Calculated properties

[r2SCAN] a-InGaZnO4 (low density, 5.24 g/cc), Ga atom (bonded to 4 O; 3.81 Å from the defect) at an O vacancy holding one H (charge -1; as H on metal; the missing O was bonded to 2 Ga and 2 Zn; nearest metals Ga at 1.8 Å, Zn at 2.5 Å, Ga at 2.9 Å, In at 3.3 Å and Zn at 3.5 Å) (remark: such values missed their lab check; a learned potential made the glass; it may ionize in a larger cell; metals trap two of the electrons, and in HSE06 such forms are almost never as stable as charge +1; includes a lasting rearrangement of the glass): ⁷¹Ga quadrupole coupling constant (C_Q) = 16.8 MHz, EFG asymmetry parameter η = 0.79